First-principles data

[PBEsol] Mg₄Zn₃ [P6₃/m, No. 176] (remark: without LO-TO splitting): ω_max(Γ) = 304 1/cm
[rVV10] Mg₃Sn₂ZnO₆ [Pm, No. 6], neutral O vacancy (next to 1 Mg and 3 Sn), relative to the pure elements, supercell of 24 atoms: formation enthalpy = 4.05 eV
[r2SCAN] Fe, (0001) film, about 8 Å thick, with In for the outermost Fe (remark: doubtful): workfunction = 2.72 eV
[PBEsol] Fe₂IrAl₃(110) slab [P4/mmm, No. 123], 4.1 Å thick film: workfunction = 4.67 eV